Calculated properties

Within r2SCAN+rVV10, the band of the scissor of NH2 bonded to Si (4 modes per cell) at the reacting site after the step N-H* + HfCl4 → N-HfCl3* + HCl on α-cristobalite SiO2(101) with 4.9 NH2 per nm² (1.6 nm² cell) (remark: such values missed their lab check in r2SCAN+rVV10; one of several forms of this termination; the product may have lower forms) is found to have a harmonic wavenumber of the band's lowest mode of 1574 cm-1, a harmonic wavenumber of the band's highest mode of 1590 cm-1, a harmonic wavenumber (as seen by a field normal to the surface) of 1586 cm-1 and a harmonic wavenumber (as seen by a field parallel to the surface) of 1578 cm-1. Within r2SCAN+rVV10, Be-substituted wurtzite ZnO (25% cation-site substitution) (stress-free, one quasi-random Zn36Be12O48 cell, lowest unconstrained path found for polarization reversal in 48 formula units) is found to have a volume per cation site (at the transition state) of 21.05 Å³, a c/a ratio (at the transition state) of 1.641 and a theoretical band gap (at the transition state) of 1.9 eV. Interstitial B in Si (charge +1, atom: B with 5 Si at 2.02 to 2.25 Å, part of the defect) was studied in PBEsol ΔSCF on r2SCAN geometries (remark: such values missed their lab check, which had only other elements; one k-point can split like atoms by about 0.3 eV), where its core-level B 1s binding-energy shift (relative to B on Si's site at charge -1) equals 1.61 eV. Within r2SCAN molecular dynamics, one impact of a neutral 6.8 eV Xe atom on pristine platinum (111) surface (incident at 45° from the normal, on a line that passes 1.61 Å from Pt at the top and 1.20 Å from Pt at the top, slab at 0 K) (remark: one trajectory, not a mean) is found to have a greatest depth of the Xe (below the host's highest atom, negative above it) of -1.85 Å, a closest approach of the projectile to any Pt atom of 2.31 Å and a greatest recoil energy of any of the slab's Pt atoms of 0.56 eV. the product adduct in the gas-phase ligand-exchange reaction of MoOF₄ with SiH(CH₃)₃ to give MoH(O)F₃ and SiF(CH₃)₃ (singlet) was studied in PBE0-D3(BJ)//ωB97X-D3(BJ) (remark: not checked against measurements), where its enthalpy at 298 K relative to the separated reactants equals -72.1 kJ/mol. Within r2SCAN + T-matrix and Boltzmann transport, Be replacing Ga in GaN (charge -1, no free-carrier scattering, 1e20 defects/cm³) (remark: this method missed its lab check on dopants that give free carriers; the defect's scattering is probably a little low) is found to have a mean phonon-defect scattering rate from the force-constant change alone (1 THz) of 0.0066 ns⁻¹, a mean phonon-defect scattering rate from the force-constant change alone (1.5 THz) of 0.045 ns⁻¹, a mean phonon-defect scattering rate from the force-constant change alone (2 THz) of 0.19 ns⁻¹, a mean phonon-defect scattering rate from the force-constant change alone (3 THz) of 1.6 ns⁻¹, a mean phonon-defect scattering rate from the force-constant change alone (4 THz) of 11 ns⁻¹ and a mean phonon-defect scattering rate from the force-constant change alone (6 THz) of 32 ns⁻¹. the surface reaction CH₃CH(CH₃)NCH* + O* ⟶ CH₃CH(CH₃)NC* + OH* on the Ni(111) slab was studied in rev-vdW-DF2 (remark: this method missed its lab check), where its activation barrier from the separately adsorbed reactants equals 1.33 eV. an intact O₂ molecule in the interstitial space of amorphous In–Ga–Zn oxide (In/Ga/Zn = 2/1/1) (mean over sites beside voids) was studied in HSE06 (relaxed in HSE06) (remark: a learned potential made the glass; not checked against measurements, and a related check on crystals missed), where its effective correlation energy U equals 0.13 eV.